Simulation summary

With HISS, we obtain for Sn2Se3S in Fmm2 a calculated Eg of 0.00 eV.
With GW (G₀W₀@HSE06), we obtain for BeZn4Se2Te3 in Cm (at p = 2 GPa) a calculated Eg of 2.82 eV.
With HSE06 hybrid DFT, we obtain for CsAlSeS in Ama2 (+1% uniaxial strain along [001], other dimensions held) a calculated Eg of 3.88 eV.
With HSEsol, we obtain for Ir2ZnGe in Fm-3m (with the lattice vectors of Ni2ZnGe) a calculated Eg of 0.00 eV.
Calculations on InGeSb in P63mc (with the lattice vectors of InSnSb) with DFT-LDA yield a calculated Eg of 0.00 eV.
With evGW0@r²SCAN, we obtain for NaLiBe2Sb2 in P-3m1 (uniaxial [11-20] strain of +2.4%) a calculated Eg of 1.46 eV.
Calculations on Sr4SnTe5 in I4/mmm with HSE06 hybrid DFT yield a calculated Eg of 1.21 eV.
With HSE06 hybrid DFT, we obtain for NbW in Cmmm (at p = 7.5 GPa) a calculated Eg of 0.00 eV.
With HSE06 hybrid DFT, we obtain for Ca2Pt3Rh in R-3m a calculated Eg of 0.00 eV.
Calculations on BePbGe2P4 in I-4 with HSE06 hybrid DFT yield a calculated Eg of 0.00 eV.
With HSEsol, we obtain for RbFeIrAs2 in I-4m2 (remark: doubtful: it relaxed to a cell whose proportions differ from the given one's by over 8%) a calculated Eg of 0.00 eV.
Calculations on BaPtAu4 in Cmmm (at p = 1 GPa) with HSE06 hybrid DFT yield a calculated Eg of 0.00 eV.